Simulation summary

Crystal & Case & Method & Remark & Result \\
\hline
Ru (0001), bare & reaction [C4H9S]* + HfCp2Me2 → Me* + [C4H9S]Hf(C5H5)2Me (HfCp2Me2 = bis(cyclopentadienyl)dimethylhafnium) at a full inhibitor layer of butanethiol (bound by BuSH → C4H9S* + ½ H2; 5.7 per nm²), less one molecule per cell,, 1.57 nm² cell, gas at 10 Pa & transition-state theory on r²SCAN+rVV10 & not checked against measurements; a higher saddle may lie on the way; from a constrained structure, not a true saddle; the separated products may be too high; with estimated vibrations & log10 of the net rate per site in s⁻¹, ignoring competing reactions (150 °C) -28.8; log10 of the net rate per site in s⁻¹, ignoring competing reactions (250 °C) -24.0; log10 of the net rate per site in s⁻¹, ignoring competing reactions (350 °C) -20.6 \\
Cu (111), bare & reaction HfCp(NMe2)3 → C11H22HfN3* + H* (by C-H scission; HfCp(NMe2)3 = (cyclopentadienyl)tris(dimethylamido)hafnium) at a full inhibitor layer of octylphosphonic acid (bound by OctPO3H2 → PC8H18O3* + ½ H2; 5.4 per nm²), 1.48 nm² cell, gas at 10 Pa & transition-state theory on rev-vdW-DF2//r²SCAN+rVV10 & not checked against measurements; a surface atom is drawn up, over an unknown barrier; from a constrained structure, not a true saddle; its electronic state is in doubt; the final products' energy is unknown; with estimated vibrations & log10 of the net rate per site in s⁻¹, ignoring competing reactions (150 °C) -48.6; log10 of the net rate per site in s⁻¹, ignoring competing reactions (250 °C) -39.8; log10 of the net rate per site in s⁻¹, ignoring competing reactions (350 °C) -33.8 \\
clean (100)-oriented TiN surface & reaction SiMe2(C2H4CF3)(NMe2) → C7H15F3NSi* + H* (by C-H scission, on the surface's metal atoms; SiMe2(C2H4CF3)(NMe2) = (dimethylamino)dimethyl(3,3,3-trifluoropropyl)silane), 1.16 nm² cell, gas at 10 Pa & transition-state theory on rev-vdW-DF2//r²SCAN+rVV10 & this method missed its lab check on sticking probabilities; assumes that the H is carried off & log10 of the net rate per site in s⁻¹, ignoring competing reactions (150 °C) -8.0; log10 of the net rate per site in s⁻¹, ignoring competing reactions (250 °C) -7.3; log10 of the net rate per site in s⁻¹, ignoring competing reactions (350 °C) -6.7; log10 of the net rate per site in s⁻¹, ignoring competing reactions (450 °C) -6.3 \\
methylated amorphous SiO2 (a model of SiOCH), with 2.8 Si-CH3 and 1.4 OH per nm² & reaction O-H* + Mn(iPr-amd)2 → O-Mn(iPr-amd)* + HiPr-amd (Mn(iPr-amd)2 = bis(N,N'-diisopropylacetamidinato)manganese), 1.45 nm² cell, gas at 10 Pa & transition-state theory on rev-vdW-DF2//r²SCAN+rVV10 & this method missed its lab check on sticking probabilities; an upper limit; no saddle was found; one patch of a glass that a learned potential made; the slab may have a lower form & log10 of the net rate per site in s⁻¹, ignoring competing reactions (150 °C) 4.1; log10 of the net rate per site in s⁻¹, ignoring competing reactions (250 °C) 4.1; log10 of the net rate per site in s⁻¹, ignoring competing reactions (350 °C) 4.0; log10 of the net rate per site in s⁻¹, ignoring competing reactions (450 °C) 4.0 \\
Mo (110), bare & reaction Si(OH)(OtBu)3 → Si(OtBu)3* + OH* (Si(OH)(OtBu)3 = tris(tert-butoxy)(hydroxy)silane) at a full inhibitor layer of aniline (bound by aniline → C6H6N* + ½ H2; 2.6 per nm²), 1.54 nm² cell, gas at 10 Pa & transition-state theory on r²SCAN+rVV10 & not checked against measurements; a product has no bond to the surface, and might desorb; an unconfirmed saddle; other bonds change too; the inhibitors move aside, over an unknown barrier; with estimated vibrations & log10 of the net rate per site in s⁻¹, ignoring competing reactions (150 °C) -30.5; log10 of the net rate per site in s⁻¹, ignoring competing reactions (250 °C) -25.4; log10 of the net rate per site in s⁻¹, ignoring competing reactions (350 °C) -21.9 \\
W (110), bare & reaction Ru(acac)3 → C15H20O6Ru* + H* (by C-H scission; Ru(acac)3 = tris(acetylacetonato)ruthenium), 1.48 nm² cell, gas at 10 Pa & transition-state theory on rev-vdW-DF2//r²SCAN+rVV10 & this method missed its lab check on sticking probabilities; a lower path may exist; assumes that the H is carried off; crowded by its periodic images; the adsorbed molecule has a nearly broken bond & log10 of the net rate per site in s⁻¹, ignoring competing reactions (150 °C) -7.6; log10 of the net rate per site in s⁻¹, ignoring competing reactions (250 °C) -3.4; log10 of the net rate per site in s⁻¹, ignoring competing reactions (350 °C) -0.5; log10 of the net rate per site in s⁻¹, ignoring competing reactions (450 °C) 1.6 \\
wurtzite CoO(0001) with 5.7 bridging OH per nm² (a model of cobalt's native oxide) & reaction Ru(tmm)(CO)3 → C7H5O3Ru* + H* (by C-H scission, and then H2O leaves to the gas; Ru(tmm)(CO)3 = tricarbonyl(trimethylenemethane)ruthenium) at a full inhibitor layer of butanethiol (bound by BuSH + OH* → C4H9S* + H2O; 5.7 per nm²), less one molecule per cell,, 1.40 nm² cell, gas at 10 Pa & transition-state theory on rev-vdW-DF2//r²SCAN+rVV10 & not checked against measurements; from a constrained structure, not a true saddle; the highest top is that of the by-product's leaving; the true top may be higher; this method nearly closes the oxide's gap; with estimated vibrations & log10 of the net rate per site in s⁻¹, ignoring competing reactions (150 °C) -36.5; log10 of the net rate per site in s⁻¹, ignoring competing reactions (250 °C) -29.7; log10 of the net rate per site in s⁻¹, ignoring competing reactions (350 °C) -25.0 \\
amorphous HfO2 with 6.7 OH per nm² & reaction O-H* + LaCp3 → O-La(C5H5)2* + CpH (LaCp3 = tris(cyclopentadienyl)lanthanum) at a full inhibitor layer of (dimethylamino)trimethylsilane (bound by SiMe3(NMe2) + H* → SiC3H9* + C2H7N; 2.5 per nm²), 1.19 nm² cell, gas at 10 Pa & transition-state theory on rev-vdW-DF2//r²SCAN+rVV10 & not checked against measurements; one patch of a glass that a learned potential made; with estimated vibrations & log10 of the net rate per site in s⁻¹, ignoring competing reactions (150 °C) -16.7; log10 of the net rate per site in s⁻¹, ignoring competing reactions (250 °C) -13.9; log10 of the net rate per site in s⁻¹, ignoring competing reactions (350 °C) -12.0 \\
native oxide of tungsten, modeled as amorphous WO$_{3}$ with 4.1 OH per nm² & reaction C6H11O* + H* → C6H12O at a full inhibitor layer of 3-hexyne (bound by hexyne + H* → C6H11*; 2.7 per nm²), 1.46 nm² cell & transition-state theory on rev-vdW-DF2//r²SCAN+rVV10 & r2SCAN+rVV10 missed its lab check on layers' densities and losses; one patch of a glass that a learned potential made; the loss may only thin the layer & log10 of the net rate per site in s⁻¹, ignoring competing reactions (150 °C) -6.7; log10 of the net rate per site in s⁻¹, ignoring competing reactions (250 °C) -3.0; log10 of the net rate per site in s⁻¹, ignoring competing reactions (350 °C) -0.5; log10 of the net rate per site in s⁻¹, ignoring competing reactions (450 °C) 1.3 \\
amorphous Si3N4 with 4.3 NH2 and 4.3 NH per nm² & reaction [C2H4S2]H* + Hf(NMe2)4 → [C2H4S2]Hf(NMe2)3* + HNMe2 (Hf(NMe2)4 = tetrakis(dimethylamido)hafnium) at a full inhibitor layer of 1,2-ethanedithiol (bound by ethanedithiol + NH2* → C2H5S2* + NH3; 3.4 per nm²), 1.16 nm² cell, gas at 10 Pa & transition-state theory on ωB97M-V//r²SCAN+rVV10 & not checked against measurements; its edge-sharing tetrahedra may be unusually reactive; one patch of a glass that a learned potential made; the reference layer relaxed to a lower form; the slab has a lower form; the top may be a constrained point on the way into the layer; with estimated vibrations & log10 of the net rate per site in s⁻¹, ignoring competing reactions (150 °C) 3.9; log10 of the net rate per site in s⁻¹, ignoring competing reactions (250 °C) 2.8; log10 of the net rate per site in s⁻¹, ignoring competing reactions (350 °C) 1.9 \\
bare cubic TaN(100), distorted & reaction Ta(NMe2)5 → Ta(NMe2)4* + NMe2* (Ta(NMe2)5 = pentakis(dimethylamido)tantalum) at a full inhibitor layer of acetic acid (bound by AcOH → C2H3O2* + ½ H2; 5.2 per nm²), 1.54 nm² cell, gas at 10 Pa & transition-state theory on optB88-vdW//r²SCAN+rVV10 & not checked against measurements; from a constrained structure, not a true saddle; its electronic state is in doubt; the final products' energy is unknown; the ideal slab's distortion is peculiar to this cell; with estimated vibrations & log10 of the net rate per site in s⁻¹, ignoring competing reactions (150 °C) -47.2; log10 of the net rate per site in s⁻¹, ignoring competing reactions (250 °C) -39.3; log10 of the net rate per site in s⁻¹, ignoring competing reactions (350 °C) -33.8 \\
amorphous MoO$_{3}$ surface bearing 4.1 OH groups per square nanometer, a model of the native oxide on Mo metal & reaction Ru(tmm)(CO)3 → Ru(tmm)(CO)2* + CO (Ru(tmm)(CO)3 = tricarbonyl(trimethylenemethane)ruthenium) at a full inhibitor layer of ethanol (bound by EtOH + OH* → C2H5O* + H2O; 3.4 per nm²), less one molecule per cell,, 1.46 nm² cell, gas at 10 Pa & transition-state theory on optB88-vdW//r²SCAN+rVV10 & not checked against measurements; from a constrained structure, not a true saddle; one patch of a glass that a learned potential made; with estimated vibrations & log10 of the net rate per site in s⁻¹, ignoring competing reactions (150 °C) -7.4; log10 of the net rate per site in s⁻¹, ignoring competing reactions (250 °C) -5.9; log10 of the net rate per site in s⁻¹, ignoring competing reactions (350 °C) -4.9 \\
(NH$_{2}$ + H)/Si(100)-(2×1) (1 NH$_{2}$ and 1 H per dimer, all NH$_{2}$ on the same side of the row) & reaction N-H* + RuCp2 → N-Ru(C5H5)* + CpH (RuCp2 = bis(cyclopentadienyl)ruthenium), 1.18 nm² cell, gas at 10 Pa & transition-state theory on ωB97M-V//r²SCAN+rVV10 & r2SCAN+rVV10 missed its lab check on sticking probabilities; a higher saddle may lie on the way; an upper limit; with estimated vibrations & log10 of the net rate per site in s⁻¹, ignoring competing reactions (150 °C) -23.2; log10 of the net rate per site in s⁻¹, ignoring competing reactions (250 °C) -18.6; log10 of the net rate per site in s⁻¹, ignoring competing reactions (350 °C) -15.5; log10 of the net rate per site in s⁻¹, ignoring competing reactions (450 °C) -13.1 \\
Cu2O(100) with 5.6 bridging OH per nm² (a model of copper's native oxide), carrying the product of O-H* + MoOCl4 → O-MoOCl3* + HCl & reaction MoOCl3* + H2 → MoHCl3(OH)*, 1.43 nm² cell, gas at 10 Pa & transition-state theory on optB88-vdW//r²SCAN+rVV10 & not checked against measurements; the precursor's own reaction is doubtful; the product can fall back, so it assumes a further step that takes 1 s; with estimated vibrations & log10 of the net rate per site in s⁻¹, ignoring competing reactions (150 °C) -21.1; log10 of the net rate per site in s⁻¹, ignoring competing reactions (250 °C) -19.3; log10 of the net rate per site in s⁻¹, ignoring competing reactions (350 °C) -18.1; log10 of the net rate per site in s⁻¹, ignoring competing reactions (450 °C) -17.3 \\
amorphous Al$_{2}$O$_{3}$ with 7.2×10¹⁴ OH/cm² & reaction MoCl5 → MoCl4* + Cl* at a full inhibitor layer of phenylphosphonic acid (bound by PhPO3H2 + OH* → PC6H6O3* + H2O; 3.6 per nm²), 1.11 nm² cell, gas at 10 Pa & transition-state theory on r²SCAN+rVV10 & not checked against measurements; a higher saddle may lie on the way; an unconfirmed saddle; one patch of a glass that a learned potential made; the product can fall back, so it assumes a further step that takes 1 s; the slab has a lower form; with estimated vibrations & log10 of the net rate per site in s⁻¹, ignoring competing reactions (250 °C) -22.2; log10 of the net rate per site in s⁻¹, ignoring competing reactions (400 °C) -20.2; log10 of the net rate per site in s⁻¹, ignoring competing reactions (550 °C) -19.0 \\
clean (110)-oriented NiAl surface & reaction Ru(EtCp)2 → C14H17Ru* + H* (by C-H scission; Ru(EtCp)2 = bis(ethylcyclopentadienyl)ruthenium) at a full inhibitor layer of aniline (bound by aniline → C6H6N* + ½ H2; 4.3 per nm²), less one molecule per cell,, 0.92 nm² cell, gas at 10 Pa & transition-state theory on rev-vdW-DF2//r²SCAN+rVV10 & not checked against measurements; assumes that the H is carried off; crowded by its periodic images; with estimated vibrations & log10 of the net rate per site in s⁻¹, ignoring competing reactions (150 °C) -14.1; log10 of the net rate per site in s⁻¹, ignoring competing reactions (250 °C) -11.5; log10 of the net rate per site in s⁻¹, ignoring competing reactions (350 °C) -9.7 \\